Relaxed structures from a DFT study of an adlayer of cod on Ir(100)

They can include metastable forms and reference structures, such as a clean host or a free molecule. Learned potentials proposed many of the starting structures, and made any amorphous part.

A slab (C72H108Ir125), relaxed in rev-vdW-DF2 with the first 75 atoms held:
305
Lattice="13.643 0 0 0 13.643 0 0 0 27.5" pbc="T T F"
Ir 0 0 6
Ir 2.729 0 6
Ir 5.457 0 6
Ir 8.186 0 6
Ir 10.914 0 6
Ir 0 2.729 6
Ir 2.729 2.729 6
Ir 5.457 2.729 6
Ir 8.186 2.729 6
Ir 10.914 2.729 6
Ir 0 5.457 6
Ir 2.729 5.457 6
Ir 5.457 5.457 6
Ir 8.186 5.457 6
Ir 10.914 5.457 6
Ir 0 8.186 6
Ir 2.729 8.186 6
Ir 5.457 8.186 6
Ir 8.186 8.186 6
Ir 10.914 8.186 6
Ir 0 10.914 6
Ir 2.729 10.914 6
Ir 5.457 10.914 6
Ir 8.186 10.914 6
Ir 10.914 10.914 6
Ir 1.364 1.364 7.929
Ir 4.093 1.364 7.929
Ir 6.822 1.364 7.929
Ir 9.55 1.364 7.929
Ir 12.279 1.364 7.929
Ir 1.364 4.093 7.929
Ir 4.093 4.093 7.929
Ir 6.822 4.093 7.929
Ir 9.55 4.093 7.929
Ir 12.279 4.093 7.929
Ir 1.364 6.822 7.929
Ir 4.093 6.822 7.929
Ir 6.822 6.822 7.929
Ir 9.55 6.822 7.929
Ir 12.279 6.822 7.929
Ir 1.364 9.55 7.929
Ir 4.093 9.55 7.929
Ir 6.822 9.55 7.929
Ir 9.55 9.55 7.929
Ir 12.279 9.55 7.929
Ir 1.364 12.279 7.929
Ir 4.093 12.279 7.929
Ir 6.822 12.279 7.929
Ir 9.55 12.279 7.929
Ir 12.279 12.279 7.929
Ir 0 0 9.859
Ir 2.729 0 9.859
Ir 5.457 0 9.859
Ir 8.186 0 9.859
Ir 10.914 0 9.859
Ir 0 2.729 9.859
Ir 2.729 2.729 9.859
Ir 5.457 2.729 9.859
Ir 8.186 2.729 9.859
Ir 10.914 2.729 9.859
Ir 0 5.457 9.859
Ir 2.729 5.457 9.859
Ir 5.457 5.457 9.859
Ir 8.186 5.457 9.859
Ir 10.914 5.457 9.859
Ir 0 8.186 9.859
Ir 2.729 8.186 9.859
Ir 5.457 8.186 9.859
Ir 8.186 8.186 9.859
Ir 10.914 8.186 9.859
Ir 0 10.914 9.859
Ir 2.729 10.914 9.859
Ir 5.457 10.914 9.859
Ir 8.186 10.914 9.859
Ir 10.914 10.914 9.859
Ir 1.364 1.362 11.799
Ir 4.11 1.37 11.817
Ir 9.525 1.386 11.827
Ir 12.261 1.376 11.834
Ir 1.345 4.105 11.79
Ir 4.086 4.097 11.786
Ir 6.831 4.067 11.821
Ir 9.525 4.068 11.798
Ir 12.264 4.076 11.803
Ir 1.357 6.833 11.817
Ir 4.085 6.838 11.815
Ir 6.839 6.825 11.83
Ir 9.539 6.821 11.791
Ir 12.269 6.818 11.804
Ir 1.39 9.532 11.809
Ir 4.091 9.536 11.801
Ir 6.821 9.531 11.785
Ir 12.278 9.549 11.808
Ir 9.559 9.553 11.81
Ir 1.39 12.294 11.787
Ir 4.108 12.284 11.79
Ir 6.844 12.268 11.808
Ir 9.564 12.271 11.792
Ir 12.288 12.292 11.78
Ir 6.834 1.401 11.866
Ir 0.009 2.732 13.649
Ir 2.708 2.728 13.591
Ir 2.704 5.446 13.587
Ir 5.454 5.458 13.631
Ir 10.898 5.483 13.622
Ir 5.479 8.199 13.61
Ir 13.624 8.181 13.61
Ir 0.062 10.928 13.599
Ir 2.733 10.908 13.592
Ir 5.474 10.913 13.587
Ir 0.023 13.642 13.594
Ir 8.188 13.622 13.604
Ir 10.901 13.639 13.648
Ir 5.47 0.007 13.682
Ir 10.854 2.729 13.677
Ir 5.358 2.803 13.725
Ir 8.184 5.362 13.675
Ir 13.598 5.428 13.682
Ir 8.178 10.95 13.651
Ir 11.024 10.998 13.726
Ir 2.773 13.607 13.685
Ir 8.139 8.08 13.778
Ir 2.709 8.201 13.819
Ir 10.911 8.193 13.758
H 11.509 9.515 14.666
Ir 9.331 3.822 15.227
H 9.09 10.426 15.202
C 9.551 8.316 15.342
C 8.575 9.393 15.434
C 0.151 3.325 15.69
C 5.16 3.639 15.748
H 12.068 4.549 15.705
C 13.163 4.684 15.674
C 5.226 5.139 15.705
H 13.456 11.284 15.733
H 3.595 11.945 15.659
C 3.491 13.048 15.665
C 11.095 13.077 15.705
C 4.884 13.616 15.747
H 1.239 3.406 15.832
C 11.292 11.602 15.773
H 4.366 7.473 15.924
C 2.273 7.887 15.928
C 3.636 8.283 15.88
H 12.028 13.616 15.925
H 4.873 1.035 16.008
H 4.227 5.541 15.955
H 2.097 6.814 16.035
H 0.273 8.629 16.041
H 6.743 10.19 16.005
H 6.115 3.198 16.08
H 10.094 6.43 16.139
H 4.926 9.978 16.136
H 9.58 0.867 16.219
H 13.449 1.272 16.19
H 7.276 5.591 16.185
H 0.339 6.609 16.153
H 3.651 2.154 16.334
H 3.105 3.815 16.253
H 1.495 9.845 16.285
H 10.45 11.123 16.299
H 6.926 13.265 16.291
H 1.938 0.753 16.361
H 6.181 6.937 16.365
C 12.581 11.136 16.43
C 6.267 5.853 16.55
C 9.992 7.465 16.511
C 1.247 8.805 16.545
C 7.523 9.604 16.511
H 5.899 11.844 16.457
H 1.576 12.685 16.519
C 13.256 2.262 16.641
C 3.953 3.183 16.569
C 4.071 9.503 16.636
H 12.516 10.053 16.622
C 5.928 12.93 16.626
H 9.149 12.85 16.591
C 2.381 13.429 16.647
C 9.984 13.57 16.609
H 12.16 2.347 16.729
C 13.586 5.749 16.694
H 3.287 10.269 16.686
H 11.023 7.791 16.759
H 7.038 8.659 16.774
H 9.965 2.298 17.248
C 9.086 2.947 17.167
H 12.68 6.133 17.192
C 9.482 4.314 17.296
H 1.678 4.597 17.277
H 8.665 5.026 17.447
H 8.333 11.377 17.43
H 7.75 1.302 17.495
H 6.962 2.866 17.518
H 8.092 7.432 17.539
H 13.07 12.954 17.508
H 11.571 4.035 17.723
C 12.91 11.888 17.739
H 1.401 2.252 17.823
C 7.873 2.344 17.824
C 0.958 5.277 17.751
C 9.15 7.483 17.8
C 7.927 10.401 17.756
H 11.402 0.764 18.012
C 0.317 2.244 18.025
H 5.183 8.232 17.977
C 4.479 9.082 18.049
C 10.494 0.137 18.062
C 4.123 3.292 18.116
C 10.714 4.594 18.113
C 6.185 5.542 18.061
H 11.003 5.653 18.103
H 1.55 6.131 18.106
C 0.999 8.664 18.056
H 0.224 11.511 18.138
C 5.787 13.235 18.147
C 2.78 13.539 18.138
H 3.41 0.789 18.241
H 6.558 4.522 18.206
H 0.337 7.797 18.226
H 5.486 0.648 18.262
H 9.358 6.561 18.35
H 6.997 10.668 18.29
H 5.107 2.872 18.389
H 0.372 9.522 18.363
H 0.104 1.269 18.493
H 5.078 9.893 18.486
H 9.744 0.723 18.602
H 3.377 2.63 18.578
H 6.895 6.194 18.594
H 6.784 13.147 18.612
H 1.858 0.096 18.706
C 3.949 4.649 18.734
C 4.842 5.644 18.708
C 8.882 9.817 18.744
C 11.817 11.726 18.749
C 9.431 8.601 18.751
C 3.495 12.399 18.787
C 0.291 4.62 18.918
C 4.831 12.324 18.857
C 10.764 12.545 18.867
C 13.63 3.32 19.021
C 2.108 8.552 19.067
C 3.44 8.721 19.069
H 4.578 6.575 19.211
H 3.007 4.815 19.262
H 2.894 11.628 19.282
C 7.943 2.375 19.386
H 11.853 10.835 19.382
H 5.279 11.517 19.444
H 10.158 8.381 19.543
H 10.592 3.029 19.602
C 10.473 4.126 19.58
H 9.168 10.496 19.55
H 10.01 12.302 19.622
H 8.809 1.778 19.717
H 13.604 5.294 19.717
H 7.051 1.849 19.763
H 13.078 2.993 19.909
C 8.022 3.736 20.033
H 1.698 8.272 20.047
C 9.125 4.493 20.131
H 3.902 8.555 20.053
H 11.268 4.549 20.214
H 7.091 4.125 20.459
H 9.04 5.468 20.627
H 13.1 8.934 20.559
H 0.09 11.507 20.798
H 1.232 10.287 21.337
H 2.057 5.432 21.39
C 12.861 9.634 21.369
C 0.241 10.719 21.563
H 11.167 8.494 21.742
H 13.35 4.412 21.98
C 11.729 9.386 22.043
H 2.412 6.972 22.214
C 13.055 5.407 22.345
C 1.791 6.062 22.255
C 0.323 6.389 22.324
H 0.057 7.363 22.745
H 1.155 12.089 22.941
C 0.306 11.386 22.953
H 11.094 4.775 23.091
H 11.299 11.221 23.101
H 13.057 12.001 23.122
H 10.069 9.978 23.243
C 11.159 10.139 23.214
H 1.682 4.243 23.419
C 11.957 5.407 23.357
C 2.06 5.266 23.575
H 11.595 6.428 23.562
H 3.143 5.19 23.768
C 0.512 10.396 24.069
H 13.049 3.832 24.38
H 1.557 10.224 24.352
C 12.648 4.826 24.644
C 11.736 9.657 24.563
H 11.405 8.616 24.728
C 13.232 9.684 24.728
C 1.361 5.892 24.767
C 0.1 5.708 25.201
H 1.959 6.627 25.319
H 11.884 4.662 25.42
H 11.267 10.236 25.381
H 13.602 9.006 25.505
H 13.442 6.311 26.066

A slab (C72H108Ir125), relaxed in rev-vdW-DF2 with the first 75 atoms held:
305
Lattice="13.643 0 0 0 13.643 0 0 0 27.5" pbc="T T F"
Ir 0 0 6
Ir 2.729 0 6
Ir 5.457 0 6
Ir 8.186 0 6
Ir 10.914 0 6
Ir 0 2.729 6
Ir 2.729 2.729 6
Ir 5.457 2.729 6
Ir 8.186 2.729 6
Ir 10.914 2.729 6
Ir 0 5.457 6
Ir 2.729 5.457 6
Ir 5.457 5.457 6
Ir 8.186 5.457 6
Ir 10.914 5.457 6
Ir 0 8.186 6
Ir 2.729 8.186 6
Ir 5.457 8.186 6
Ir 8.186 8.186 6
Ir 10.914 8.186 6
Ir 0 10.914 6
Ir 2.729 10.914 6
Ir 5.457 10.914 6
Ir 8.186 10.914 6
Ir 10.914 10.914 6
Ir 1.364 1.364 7.929
Ir 4.093 1.364 7.929
Ir 6.822 1.364 7.929
Ir 9.55 1.364 7.929
Ir 12.279 1.364 7.929
Ir 1.364 4.093 7.929
Ir 4.093 4.093 7.929
Ir 6.822 4.093 7.929
Ir 9.55 4.093 7.929
Ir 12.279 4.093 7.929
Ir 1.364 6.822 7.929
Ir 4.093 6.822 7.929
Ir 6.822 6.822 7.929
Ir 9.55 6.822 7.929
Ir 12.279 6.822 7.929
Ir 1.364 9.55 7.929
Ir 4.093 9.55 7.929
Ir 6.822 9.55 7.929
Ir 9.55 9.55 7.929
Ir 12.279 9.55 7.929
Ir 1.364 12.279 7.929
Ir 4.093 12.279 7.929
Ir 6.822 12.279 7.929
Ir 9.55 12.279 7.929
Ir 12.279 12.279 7.929
Ir 0 0 9.859
Ir 2.729 0 9.859
Ir 5.457 0 9.859
Ir 8.186 0 9.859
Ir 10.914 0 9.859
Ir 0 2.729 9.859
Ir 2.729 2.729 9.859
Ir 5.457 2.729 9.859
Ir 8.186 2.729 9.859
Ir 10.914 2.729 9.859
Ir 0 5.457 9.859
Ir 2.729 5.457 9.859
Ir 5.457 5.457 9.859
Ir 8.186 5.457 9.859
Ir 10.914 5.457 9.859
Ir 0 8.186 9.859
Ir 2.729 8.186 9.859
Ir 5.457 8.186 9.859
Ir 8.186 8.186 9.859
Ir 10.914 8.186 9.859
Ir 0 10.914 9.859
Ir 2.729 10.914 9.859
Ir 5.457 10.914 9.859
Ir 8.186 10.914 9.859
Ir 10.914 10.914 9.859
Ir 4.069 1.336 11.84
Ir 12.27 1.332 11.808
Ir 1.361 1.383 11.805
Ir 6.79 1.385 11.84
Ir 1.382 4.109 11.804
Ir 6.816 4.092 11.804
Ir 9.524 4.083 11.785
Ir 12.275 4.115 11.802
Ir 1.343 6.847 11.788
Ir 4.118 6.803 11.838
Ir 6.832 6.79 11.789
Ir 9.533 6.779 11.817
Ir 12.283 6.812 11.783
Ir 1.363 9.539 11.78
Ir 9.551 9.539 11.759
Ir 12.267 9.534 11.773
Ir 4.078 9.554 11.798
Ir 6.829 9.553 11.76
Ir 1.366 12.28 11.785
Ir 4.11 12.29 11.801
Ir 6.809 12.287 11.787
Ir 9.535 12.321 11.791
Ir 12.275 12.278 11.784
Ir 9.578 1.379 11.853
Ir 4.086 4.12 11.852
Ir 8.201 10.927 13.544
Ir 13.62 0.001 13.612
Ir 0.02 2.702 13.598
Ir 2.692 2.707 13.622
Ir 8.183 2.805 13.601
Ir 13.63 5.494 13.601
Ir 2.72 8.18 13.579
Ir 5.505 8.196 13.64
Ir 8.193 8.236 13.57
Ir 10.892 8.188 13.571
Ir 2.726 10.87 13.638
Ir 10.887 10.884 13.6
Ir 13.629 10.918 13.55
Ir 10.899 2.717 13.749
Ir 5.579 5.499 13.668
Ir 10.817 5.544 13.717
Ir 5.448 10.844 13.684
Ir 5.405 13.634 13.678
Ir 10.946 13.581 13.727
Ir 8.257 13.548 13.79
Ir 2.736 0.02 13.887
Ir 5.425 2.761 13.871
Ir 2.854 5.426 13.888
Ir 0.004 8.174 13.864
Ir 8.197 5.989 14.591
H 5.105 12.207 14.7
H 13.09 3.813 15.213
H 7.758 2.031 15.254
H 11.456 5.288 15.343
H 0.561 5.89 15.304
H 1.89 11.322 15.261
H 6 0.584 15.419
C 11.029 4.124 15.398
H 0.493 12.914 15.398
C 12.165 3.259 15.51
C 5.715 9.614 15.456
H 7.729 10.257 15.501
C 7.009 0.069 15.556
C 8.101 0.982 15.577
C 1.552 5.335 15.585
H 2.302 7.328 15.619
H 13.392 10.3 15.58
C 2.497 12.271 15.596
H 3.311 3.08 15.724
H 5.075 4.797 15.737
C 0.077 9.245 15.738
C 10.932 11.096 15.658
C 10.912 12.575 15.731
C 1.517 13.329 15.658
H 11.675 8.519 15.797
H 3.699 9.682 15.824
C 4.349 2.763 15.917
H 1.085 3.306 15.871
C 5.373 3.741 15.874
C 2.537 6.294 15.922
H 4.325 8.122 15.913
C 12.731 8.234 15.912
H 11.924 10.713 15.884
H 9.168 3.366 15.971
H 2.116 9.59 16.027
H 9.891 12.879 15.964
H 8.323 8.064 16.097
H 9.695 9.444 16.125
C 6.894 9.854 16.107
H 9.424 5.03 16.208
H 6.43 11.804 16.217
H 12.826 13.366 16.213
H 9.99 1.39 16.252
H 0.939 1.567 16.302
H 7.396 4.045 16.278
C 4.541 9.146 16.262
H 12.883 1.527 16.395
C 9.897 4.069 16.382
C 8.669 7.08 16.396
H 4.457 11.962 16.414
H 4.141 0.727 16.491
H 6.851 2.43 16.503
C 1.186 4.205 16.5
C 1.276 9.22 16.618
C 9.953 10.412 16.581
H 9.033 10.999 16.595
C 6.995 12.654 16.608
C 1.501 0.736 16.744
C 9.027 1.213 16.74
C 12.253 2.358 16.688
C 6.587 3.458 16.709
C 7.673 6.12 16.72
H 12.425 6.248 16.671
C 3.411 11.883 16.744
H 8.012 12.287 16.748
C 11.933 13.059 16.75
H 2.508 1.128 16.801
H 11.262 1.938 16.793
H 0.416 6.829 16.789
H 5.9 7.238 16.84
C 4.555 1.654 16.912
H 0.18 4.447 16.873
C 13.023 7.14 16.912
H 1.528 8.198 16.88
H 3.256 10.824 16.893
H 5.625 1.472 16.953
H 8.695 2.17 17.146
H 4.146 6.944 17.055
H 10.516 7.917 17.106
H 11.557 0.309 17.235
C 3.336 6.247 17.202
H 8.13 5.299 17.266
H 5.711 5.56 17.274
H 10.45 6.191 17.263
C 9.844 7.093 17.345
H 3.846 5.297 17.356
C 6.373 6.414 17.378
H 8.299 9.175 17.42
H 3.091 3.887 17.487
C 7.262 9.474 17.504
H 12.434 11.073 17.487
H 0.951 11.092 17.562
C 2.033 3.798 17.703
H 6.723 8.558 17.692
H 5.405 13.519 17.696
H 1.89 2.727 17.79
C 4.412 9.046 17.811
H 9.425 12.954 17.801
C 10.032 3.848 17.905
H 3.349 8.826 17.918
C 1.155 10.059 17.868
C 12.358 12.094 17.864
C 6.332 13.014 17.929
C 9.251 0.368 18.004
H 11.367 9.601 18.003
C 10.397 10.123 18.042
H 3.434 13.585 17.996
H 13.474 0.611 18.11
H 10.177 2.788 18.144
C 12.699 2.81 18.1
H 4.887 8.111 18.106
C 3.343 12.527 18.133
C 0.916 0.568 18.184
H 0.129 2.733 18.165
H 13.369 12.344 18.171
C 6.62 3.566 18.261
H 9.062 4.107 18.345
H 2.149 10.124 18.329
H 5.968 12.073 18.349
H 10.21 0.719 18.414
C 4.122 1.791 18.408
C 12.822 7.372 18.428
H 1.971 7.512 18.421
H 9.697 9.397 18.432
H 3.069 1.543 18.54
H 7.34 4.341 18.528
C 2.664 6.666 18.544
H 7.077 2.629 18.622
C 11.093 4.601 18.616
H 4.253 12.202 18.631
H 1.171 1.5 18.712
C 12.323 4.12 18.677
H 11.791 7.121 18.672
H 7.744 11.242 18.735
H 12.312 2.032 18.791
C 9.386 7.299 18.841
H 8.637 8.094 18.835
C 7.228 10.273 18.811
H 13.404 6.571 18.917
C 6.437 6.71 18.933
C 6.996 0.082 19.049
H 4.651 0.994 18.952
C 1.727 4.394 19.041
C 0.242 9.692 18.983
C 4.723 9.966 18.965
C 8.252 0.52 19.108
C 5.422 3.809 19.113
H 10.864 5.512 19.147
H 6.583 7.781 19.126
C 10.491 11.187 19.096
C 11.467 12.091 19.05
C 4.363 3.018 19.199
H 13.083 4.649 19.246
H 3.466 7.088 19.175
C 13.113 8.623 19.194
C 2.276 12.345 19.153
C 1.23 13.157 19.193
H 5.437 6.489 19.331
C 1.991 5.649 19.393
H 10.244 7.71 19.396
C 5.89 10.416 19.44
H 7.856 9.709 19.531
H 3.854 10.154 19.603
C 8.776 6.239 19.712
H 1.276 3.73 19.788
H 5.462 4.627 19.828
C 7.462 6.015 19.786
H 0.236 10.443 19.782
H 11.589 12.853 19.83
H 6.358 0.234 19.93
H 9.781 11.162 19.929
H 8.592 1.017 20.024
H 3.614 3.241 19.961
H 2.425 11.617 19.956
H 0.525 13.112 20.032
H 12.578 8.63 20.154
H 9.42 5.71 20.419
H 1.734 5.988 20.404
H 5.873 10.956 20.395
H 7.107 5.315 20.546

A slab (C72H108Ir125), relaxed in rev-vdW-DF2 with the first 75 atoms held:
305
Lattice="13.643 0 0 0 13.643 0 0 0 27.5" pbc="T T F"
Ir 0 0 6
Ir 2.729 0 6
Ir 5.457 0 6
Ir 8.186 0 6
Ir 10.914 0 6
Ir 0 2.729 6
Ir 2.729 2.729 6
Ir 5.457 2.729 6
Ir 8.186 2.729 6
Ir 10.914 2.729 6
Ir 0 5.457 6
Ir 2.729 5.457 6
Ir 5.457 5.457 6
Ir 8.186 5.457 6
Ir 10.914 5.457 6
Ir 0 8.186 6
Ir 2.729 8.186 6
Ir 5.457 8.186 6
Ir 8.186 8.186 6
Ir 10.914 8.186 6
Ir 0 10.914 6
Ir 2.729 10.914 6
Ir 5.457 10.914 6
Ir 8.186 10.914 6
Ir 10.914 10.914 6
Ir 1.364 1.364 7.929
Ir 4.093 1.364 7.929
Ir 6.822 1.364 7.929
Ir 9.55 1.364 7.929
Ir 12.279 1.364 7.929
Ir 1.364 4.093 7.929
Ir 4.093 4.093 7.929
Ir 6.822 4.093 7.929
Ir 9.55 4.093 7.929
Ir 12.279 4.093 7.929
Ir 1.364 6.822 7.929
Ir 4.093 6.822 7.929
Ir 6.822 6.822 7.929
Ir 9.55 6.822 7.929
Ir 12.279 6.822 7.929
Ir 1.364 9.55 7.929
Ir 4.093 9.55 7.929
Ir 6.822 9.55 7.929
Ir 9.55 9.55 7.929
Ir 12.279 9.55 7.929
Ir 1.364 12.279 7.929
Ir 4.093 12.279 7.929
Ir 6.822 12.279 7.929
Ir 9.55 12.279 7.929
Ir 12.279 12.279 7.929
Ir 0 0 9.859
Ir 2.729 0 9.859
Ir 5.457 0 9.859
Ir 8.186 0 9.859
Ir 10.914 0 9.859
Ir 0 2.729 9.859
Ir 2.729 2.729 9.859
Ir 5.457 2.729 9.859
Ir 8.186 2.729 9.859
Ir 10.914 2.729 9.859
Ir 0 5.457 9.859
Ir 2.729 5.457 9.859
Ir 5.457 5.457 9.859
Ir 8.186 5.457 9.859
Ir 10.914 5.457 9.859
Ir 0 8.186 9.859
Ir 2.729 8.186 9.859
Ir 5.457 8.186 9.859
Ir 8.186 8.186 9.859
Ir 10.914 8.186 9.859
Ir 0 10.914 9.859
Ir 2.729 10.914 9.859
Ir 5.457 10.914 9.859
Ir 8.186 10.914 9.859
Ir 10.914 10.914 9.859
Ir 1.371 1.331 11.839
Ir 12.282 1.336 11.823
Ir 4.093 1.374 11.788
Ir 6.841 1.407 11.799
Ir 9.543 1.381 11.794
Ir 1.345 4.093 11.826
Ir 4.112 4.107 11.795
Ir 6.835 4.117 11.823
Ir 9.539 4.094 11.81
Ir 12.296 4.08 11.797
Ir 1.365 6.797 11.829
Ir 4.135 6.795 11.808
Ir 9.548 6.822 11.79
Ir 12.315 6.841 11.792
Ir 1.352 9.541 11.81
Ir 4.088 9.538 11.777
Ir 6.83 9.528 11.785
Ir 9.547 9.552 11.798
Ir 12.271 9.573 11.819
Ir 1.346 12.302 11.844
Ir 4.054 12.274 11.799
Ir 6.82 12.281 11.764
Ir 9.548 12.284 11.793
Ir 6.831 6.814 11.852
Ir 12.301 12.257 11.887
Ir 5.497 0.036 13.585
Ir 8.177 0.021 13.576
Ir 2.749 2.731 13.592
Ir 5.451 2.743 13.586
Ir 10.932 2.705 13.589
Ir 2.744 5.426 13.607
Ir 8.204 5.48 13.631
Ir 10.927 5.48 13.568
Ir 5.442 8.216 13.639
Ir 10.933 8.176 13.587
Ir 2.732 10.932 13.611
Ir 5.474 10.948 13.559
Ir 8.15 10.93 13.568
Ir 10.835 0.007 13.698
Ir 13.638 2.69 13.653
Ir 13.599 5.443 13.735
Ir 2.781 8.14 13.657
Ir 13.611 8.132 13.656
Ir 10.831 10.926 13.712
Ir -0.001 0.005 13.76
Ir 2.848 0.002 13.781
Ir 8.233 8.187 13.773
Ir 8.166 2.769 13.891
Ir 13.523 10.919 13.905
Ir 5.462 5.506 14.016
H 2.229 9.955 15.064
H 0.896 8.446 15.218
C 1.256 10.516 15.467
H 5.677 10.523 15.465
C 4.824 8.552 15.622
C 0.325 9.416 15.577
H 3.907 10.43 15.565
C 5.397 0.235 15.657
C 0.059 2.136 15.694
H 10.889 2.961 15.676
C 8.875 3.753 15.726
C 3.441 8.024 15.713
H 9.475 9.467 15.74
C 10.146 11.594 15.721
C 10.602 12.991 15.713
C 0.27 0.673 15.829
H 2.1 2.498 15.843
H 6.196 3.7 15.787
H 1.963 5.529 15.803
H 3.435 6.935 15.756
C 8.567 7.579 15.818
C 8.503 9.001 15.771
H 9.052 11.52 15.838
H 4.049 12.278 15.815
H 11.681 12.947 15.807
C 4.012 13.364 15.802
H 7.454 13.443 15.791
H 1.347 0.495 15.888
H 5.443 1.311 15.875
C 5.322 4.334 15.851
H 10.823 4.704 15.926
C 13.447 5.83 15.872
H 12.952 6.815 15.889
H 8.335 4.682 15.971
H 10.67 7.084 15.967
C 4.82 10.009 16.006
H 6.431 12.075 15.96
H 8.762 1.692 16.093
H 12.71 2.399 16.089
C 8.149 2.573 16.083
H 3.964 2.71 16.079
H 1.161 3.911 16.145
H 7.621 7.119 16.05
C 10.302 3.77 16.198
H 5.535 7.949 16.19
H 1.358 12.429 16.242
H 3.252 4.292 16.346
C 5.527 5.681 16.277
H 1.435 7.095 16.302
H 7.342 10.699 16.293
H 11.976 11.058 16.3
C 6.526 13.104 16.311
C 1.189 2.852 16.367
H 10.329 1.233 16.534
C 4.147 3.692 16.535
C 1.226 6.05 16.462
H 4.555 6.127 16.492
H 10.87 9.758 16.508
C 9.739 6.998 16.567
H 12.268 8.688 16.571
C 1.646 11.44 16.59
H 2.735 11.472 16.582
H 8.919 0.178 16.701
H 9.569 5.932 16.747
H 6.609 9.127 16.671
C 7.531 9.688 16.665
C 10.986 10.821 16.705
C 10.003 0.222 16.791
H 3.09 1.331 16.779
H 12.168 0.582 16.925
H 12.91 3.946 16.899
C 12.787 5.021 16.852
C 13.193 9.202 16.864
H 12.996 12.671 16.873
C 13.139 0.105 17.012
C 3.349 0.303 17.032
H 1.749 8.449 17.025
C 2.819 8.566 16.985
H 2.954 9.636 17.092
H 6.363 1.999 17.152
H 7.503 5.784 17.237
H 12.924 10.19 17.192
C 7.232 2.646 17.281
H 6.873 3.666 17.349
H 2.412 13.444 17.254
C 6.466 6.105 17.4
C 4.924 10.551 17.448
H 6.487 7.199 17.482
H 5.799 11.19 17.468
H 4.112 11.276 17.607
H 10.026 2.367 17.733
C 10.384 3.39 17.699
H 12.243 6.786 17.717
H 10.074 8.793 17.67
H 11.026 5.566 17.786
C 6.909 13.127 17.817
H 1.688 1.507 17.941
C 1.361 2.54 17.873
H 1.23 4.513 17.866
C 1.549 5.54 17.89
H 2.641 5.494 17.902
C 12.096 5.732 17.93
H 3.864 6.906 17.925
C 9.929 7.743 17.912
H 7.824 12.519 17.858
H 7.254 0.485 18.05
H 11.438 3.324 17.999
H 0.372 7.516 17.997
H 4.976 1.143 18.126
C 4.356 3.48 18.074
C 7.989 9.837 18.123
H 9.005 10.222 18.082
C 1.224 11.384 18.071
H 0.153 11.583 18.138
C 3.413 7.865 18.207
C 13.632 8.517 18.177
C 10.367 0.041 18.3
H 3.793 2.594 18.323
H 2.184 3.137 18.252
H 5.393 3.212 18.258
C 11.136 10.971 18.289
C 4.154 0.455 18.35
H 10.845 7.434 18.411
H 11.41 13.403 18.358
C 13.516 0.31 18.523
H 12.005 11.627 18.451
H 1.706 12.277 18.482
H 11.46 9.984 18.643
H 7.405 10.638 18.579
H 0.944 0.169 18.698
H 8.5 1.518 18.719
C 7.817 2.375 18.709
H 12.682 8.332 18.716
C 5.008 9.736 18.697
H 10.323 1.033 18.771
C 0.214 2.696 18.806
C 9.613 4.092 18.778
H 6.649 4.623 18.944
C 6.187 5.611 18.859
H 2.594 7.603 18.878
C 8.835 7.656 18.913
H 3.476 0.993 19.037
C 4.378 8.617 19.031
C 7.939 8.638 19.016
C 6.047 12.674 18.964
C 13.133 1.621 19.122
C 4.007 4.49 19.118
C 1.515 10.326 19.086
H 13.04 13.148 19.101
C 0.883 9.161 19.18
C 10.075 11.457 19.233
C 9.669 12.727 19.205
C 4.773 13.014 19.161
H 0.058 3.649 19.297
C 8.511 3.558 19.311
H 10.015 4.981 19.258
C 1.179 5.968 19.296
H 6.968 2.087 19.354
C 12.326 5.526 19.437
C 4.836 5.472 19.474
H 6.797 6.27 19.49
H 5.628 10.187 19.471
H 8.796 6.787 19.576
H 3.084 4.338 19.684
H 6.53 12 19.678
H 12.314 1.669 19.846
H 12.039 4.508 19.755
H 7.146 8.582 19.764
H 2.046 6.228 19.911
H 11.59 6.181 19.944
H 2.203 10.605 19.89
H 8.919 13.093 19.913
C 0.03 5.873 19.971
H 4.56 8.22 20.036
H 9.677 10.754 19.969
H 4.213 12.591 20.002
H 1.057 8.544 20.066
H 8.081 4.007 20.209
H 4.574 6.126 20.31
H 0.059 6.086 21.046
